## oxygen vacancy (V_O) close to the interface between amorphous Al₂O₃ and amorphous InGaZn₄O₇, 0.7 Å into the amorphous Al2O3 from interface 1, total charge +1, reaction: H in the O vacancy → the vacancy + H on a nearby anion
HISS results
remark: one path at one site in one model; the products have a lower arrangement; not checked against measurements
back-reaction barrier, E_b,rev: 0.91 eV
ΔE = E_final − E_initial: 1.12 eV

## AlI3 adsorbed on Cu(111)
r²SCAN+rVV10//rev-vdW-DF2 results
remark: the same calculation in rev-vdW-DF2 missed its lab check on binding energies
harmonic-oscillator adsorption free energy at 10 Pa, 200 °C: -1.59 eV
harmonic-oscillator adsorption free energy at 10 Pa, 300 °C: -1.33 eV
harmonic-oscillator adsorption free energy at 10 Pa, 400 °C: -1.08 eV

## dicobalt hexacarbonyl tert-butylacetylene adsorbed on amorphous Si3N4 with 4.3 NH2 and 4.3 NH per nm², undissociated, 0.43 molecules/nm²
r²SCAN+rVV10 results
remark: one small patch, and a learned potential made the glass; the surface is metastable, as it has a lower form
shortest nonbonded H···H distance between adsorbate and surface: 2.06 Å
largest change in Co-C bond length on adsorption: 0.014 Å

## α-cristobalite SiO₂(101) with a single-silanol surface concentration of 4.9 × 10¹⁴ cm⁻², reaction O-AlMe2* + OH → O-AlMe(OH)* + Me (ligand's substitution by a radical; following O-H* + AlMe3 → O-AlMe2* + CH4; the grafted Al is bonded to one O and one OH of the surface), 1.63 nm² supercell
RPBE//r²SCAN+rVV10 results
remark: not checked against measurements; an electron probably moves on adsorption; the surface has already gained unpaired spins
E_act (adsorbed reactants → TS): 0.09 eV

## 3C-SiC:Sb (F-43m, [Sb] = 3.0×10²¹ cm⁻³, 6.25% of C sites), regularly spaced neutral dopants, constrained to the pristine r2SCAN cell, no SO coupling
r2SCAN results
remark: the same calculation in HSE06 missed its lab check
m*_e,opt of the undoped host in the RBA at matched carrier density: 0.413 m_0
bare plasma energy for the same number of electrons in the rigid bands of the undoped host: 3.18 eV

## α-AlF3 [R-3c], interstitial Na, with the pure elements as reservoirs
r²SCAN with HSE06 band edges results
remark: a lower state may be missing; not checked against measurements
defect formation energy at mid-gap: -2.14 eV
lowest-formation-energy charge state at midgap: 1 e

## beta-Ga₂O₃ [C2/m], W substituting for Ga (WGa), Ga site with O coordination number 6 and average bond distance 2.00 Å, supercell moment 1 μB for charge +2, 2 μB for charge +1
r2SCAN results
remark: from an extrapolated curve; such values missed their lab check
relaxation energy in charge state +1, from the equilibrium geometry of charge state +2: 0.92 eV
Huang–Rhys S of the final charge state +1 after a vertical transition at the geometry of charge state +2: 18

## m-HfO₂, Nb substituting for Hf complexed with an O monovacancy (NbHf–VO), O site with Hf coordination number 3 and average bond distance 2.08 Å, supercell moment 1 μB for charge +2, 0 μB for charge +1
r²SCAN + one-dimensional multiphonon theory with HSE06 coupling results
remark: other routes probably dominate; depends on where the coupling is taken; such values missed their lab check badly, and real capture can be far faster
electron capture cross section by direct multiphonon emission at 300 K for the defect in charge state +2: 7.1e-16 cm²

## amorphous InGaZnO4 of low density (5.24 g/cm³), Zn atom (with a share of the trapped electrons; neighbours O at 1.90, 1.98 and 2.20 Å; nearest metal Ga at 2.51 Å; 1.75 Å from the defect) at an O vacancy (charge 0; the missing O was bonded to 1 Ga and 3 Zn; nearest metals Ga at 1.6 Å, Zn at 1.7 Å, Zn at 2.5 Å, Zn at 2.6 Å and Zn at 3.7 Å)
r²SCAN ΔSCF results
remark: not checked against measurements; a learned potential made the glass
Zn 2p core-level shift (CLS) from the mean Zn binding energy in the pristine film: -0.15 eV

## gaseous WCl5(NEtMe), name: pentachloro(ethylmethylamido)tungsten
binary-encounter-Bethe (BEB) theory on Hartree-Fock orbitals with an ωB97M-V threshold results
remark: not checked against measurements; Hartree-Fock's electronic state may differ from DFT's
maximum total electron-impact ionization cross section: 28.4 Å²
peak position of the electron-impact ionization cross section: 74 eV

## the gas-phase dissociative ionization e⁻ + AlCl3(NCMe) → AlCl2(NCMe)⁺ + Cl + 2 e⁻, NCMe: acetonitrile
PBE0-D3(BJ)//ωB97X-D3(BJ) results
remark: not checked against measurements
0 K thermochemical threshold energy: 10.95 eV

## reaction of TiBr₄ with CH₃OH to form Ti(CH₃O)Br₃ and HBr in the gas phase
r²SCAN-D4//ωB97X-D3(BJ) results
remark: the same calculation in ωB97M-V missed its lab check on transition metals' reaction enthalpies
reaction enthalpy ΔH_r (298 K): -18.6 kJ/mol

## reaction Al(EtCp)(CH3)* → Al(CH3)* + (EtCp)* on Al-terminated RuAl(100)
RPBE//rev-vdW-DF2 results
remark: only an estimate, as no saddle converged
activation energy (E_a) relative to the adsorbed reactant state: 0.82 eV

## dissociative ionization of gaseous RuCl(CO) to RuCl⁺ + CO + 2e⁻ by electron impact
CCSD(T)//ωB97X-D3(BJ) results
remark: not checked against measurements; a ground state's spin is unsure
0 K thermochemical threshold energy: 10.04 eV

## S at the Σ5 (210)[001] symmetric tilt grain boundary in bcc Mo, most stable site, one solute atom per 0.89 nm²
r2SCAN results
shortest S-Mo distance from the solute: 2.43 Å
Bader charge of solute S: -1.27 e
V_Voronoi of the S solute: 13.0 Å3

## Hf₀.₅Zr₀.₅O₂ (polar orthorhombic, Pca2_1) co-doped with La on 12.5% and Si on 6.25% of cation sites, with charge-compensating vacancies on 3.12% of the O sublattice, σ = 0, single SQS configuration, Hf₁₃Zr₁₃La₄Si₂O₆₂
r²SCAN+rVV10 results
remark: not checked against measurements
unit-cell dimension a: 5.347 Å
b-axis lattice parameter: 5.110 Å
c: 5.128 Å